corundum (aluminium oxide), Tc incorporated on the Al sublattice (Tc(Al)), charge 0, spin 1, about C1 symmetry, nucleus: Al with 6 O at 1.85 to 1.96 Å, 2.84 Å from the atom with the most spin / PBEsol on HSE06 geometries / ²⁷Al CQ -1.77 MHz / Voronoi spin population of the atom 0.004 electrons
zircon (ZrSiO₄), interstitial H atom paired with Al incorporated on the Si sublattice (Hᵢ–Al(Si)), charge +1, spin 1/2, about C1 symmetry, nucleus: Al with 4 O at 1.68 to 1.81 Å, part of the defect, 1.81 Å from the atom with the most spin / r2SCAN on HSE06 geometries / ²⁷Al CQ -17.6 MHz / Voronoi spin population of the atom -0.005 electrons
wurtzite aluminium nitride, Mg incorporated on the Al sublattice paired with C incorporated on the N sublattice (Mg(Al)–C(N)), charge +1, spin 1/2, about C1 symmetry, nucleus: Al with 4 N at 1.87 to 1.99 Å, 3.0 Å from the atom with the most spin / HSE06 (remark: this charge is never the stable one) / ²⁷Al CQ 9.21 MHz / electric field gradient asymmetry parameter 0.51 / Voronoi spin population of the atom 0.011 electrons / PAW-sphere s spin population of the atom 0.003 electrons / p-projected spin magnetization within the atom's PAW sphere 0.005 electrons / integrated d spin density inside the atomic PAW sphere 0.001 electrons
hafnium dioxide (Pca2₁), Ta incorporated on the Hf sublattice paired with Al incorporated on the Hf sublattice (Ta(Hf)–Al(Hf)), charge -1, spin 1/2, about C1 symmetry, nucleus: Al with 6 O at 1.89 to 2.10 Å, part of the defect, 3.73 Å from the atom with the most spin / r2SCAN on HSE06 geometries (remark: the electron may be partly the host's own; the sign means little, as η is near 1) / ²⁷Al CQ 2.12 MHz